{"compound": "Ga4PAs2Sb", "space_group": "P3m1", "method": "PET-MAD-S 1.6 (machine-learned potential)", "ΔH_f [eV atom⁻¹]": -0.4}
{"compound": "NbRe3S4Se4", "space_group": "Pm", "method": "PET-OMat-S (machine-learned potential)", "remark": "doubtful: it includes the strain energy of another functional's geometry", "ΔH_f [eV atom⁻¹]": -0.5}
{"compound": "HfZr3V2N6", "space_group": "P-3m1", "method": "MACE-MPA-0 (machine-learned potential)", "ΔH_f [eV atom⁻¹]": -1.2}
{"compound": "RuCoNiAl", "space_group": "F-43m", "method": "PBE", "ΔH_f [eV atom⁻¹]": -0.2}
{"compound": "MgCdIn4Se8", "space_group": "F-43m", "method": "PBE", "ΔH_f [eV atom⁻¹]": -0.6}
{"compound": "ordered CdS0.5Se0.5", "space_group": "Cm", "method": "SevenNet-0 (machine-learned potential)", "ΔH_f [eV atom⁻¹]": -0.6}
{"compound": "zinc-blende niobium mononitride", "method": "PBEsol", "ΔH_f [eV atom⁻¹]": -0.9, "lab value": "NbN (phase not stated): formation enthalpy -59 kcal/mol (298 K)"}
{"compound": "CuGaS2", "space_group": "P63/mmc", "method": "PBEsol", "ΔH_f [eV atom⁻¹]": -0.4}
{"compound": "ScYSi2O7", "space_group": "C2", "method": "LDA", "remark": "doubtful: it includes the strain energy of another functional's geometry", "ΔH_f [eV atom⁻¹]": -3.6}
{"compound": "filled skutterudite Co4SnSb12", "method": "PBE", "ΔH_f [eV atom⁻¹]": -0.1}
{"compound": "Ga2NP", "space_group": "P3m1", "method": "revPBE+D3(BJ)", "ΔH_f [eV atom⁻¹]": -0.2}
{"compound": "Sr2TaSnO6", "space_group": "P4/mmm", "method": "PBEsol", "ΔH_f [eV atom⁻¹]": -2.6}
{"compound": "cubic barium silicide", "method": "PBEsol", "ΔH_f [eV atom⁻¹]": -0.4, "lab value": "BaSi2 (Pnma): formation enthalpy -36.6 kcal/mol (298 K)"}
{"compound": "Sr3Ti2ZrO9", "space_group": "P4/mmm", "method": "LDA", "ΔH_f [eV atom⁻¹]": -3.8}
{"compound": "RuFe", "space_group": "Cmmm", "method": "LDA", "ΔH_f [eV atom⁻¹]": 0.3}
{"compound": "MoReSe4", "space_group": "P21/m", "method": "PBE+D3(BJ)", "ΔH_f [eV atom⁻¹]": -0.4}
{"compound": "In2BAlN4", "space_group": "Pm", "method": "PET-OMat-S (machine-learned potential)", "ΔH_f [eV atom⁻¹]": -0.2}
{"compound": "LiBiO2", "space_group": "P4mm", "method": "revPBE+D3(BJ)", "ΔH_f [eV atom⁻¹]": -1.5}
{"compound": "CoNiSi4", "space_group": "Imma", "method": "SevenNet-0 (machine-learned potential)", "ΔH_f [eV atom⁻¹]": -0.4}
{"compound": "NiCuAl2", "space_group": "P4/mmm", "method": "PBEsol", "ΔH_f [eV atom⁻¹]": -0.5}
{"compound": "GeSSe", "space_group": "P3m1", "method": "LDA", "remark": "doubtful: it includes the strain energy of another functional's geometry", "ΔH_f [eV atom⁻¹]": -0.2}
{"compound": "Hf2ZrTiO8", "space_group": "P-42m", "method": "SevenNet-0 (machine-learned potential)", "ΔH_f [eV atom⁻¹]": -3.4}
{"compound": "Ta2Te5", "space_group": "I4/mmm", "method": "r2SCAN", "remark": "doubtful: it includes the strain energy of another functional's geometry", "ΔH_f [eV atom⁻¹]": 0.2}
{"compound": "ordered Si0.5Sn0.5", "space_group": "P63/mmc", "method": "PET-OMat-S (machine-learned potential)", "ΔH_f [eV atom⁻¹]": 0.4}
{"compound": "Hg3Sb2", "space_group": "Pn-3m", "method": "PET-MAD-S 1.6 (machine-learned potential)", "ΔH_f [eV atom⁻¹]": 0.3}
{"compound": "MnCoB2", "space_group": "Pmn21", "method": "PBEsol", "ΔH_f [eV atom⁻¹]": -0.5}
{"compound": "BAlSbAs", "space_group": "P1", "method": "PBEsol", "ΔH_f [eV atom⁻¹]": 0.1}
{"compound": "Au3In2Sn", "space_group": "C2/m", "method": "PET-OMat-S (machine-learned potential)", "ΔH_f [eV atom⁻¹]": -0.1}
{"compound": "LaLuAl2O6", "space_group": "I-42m", "method": "PBEsol", "ΔH_f [eV atom⁻¹]": -3.3}
{"compound": "FeCo2NiB2", "space_group": "Cm", "method": "PET-OMat-S (machine-learned potential)", "ΔH_f [eV atom⁻¹]": -0.3}
{"compound": "ordered TiS0.25Te1.75", "space_group": "P3m1", "method": "MS2", "remark": "doubtful: it includes the strain energy of another functional's geometry", "ΔH_f [eV atom⁻¹]": -0.7}
{"compound": "Ga2BSbAs2", "space_group": "P3m1", "method": "PET-OMAD-S (machine-learned potential)", "ΔH_f [eV atom⁻¹]": 0.0}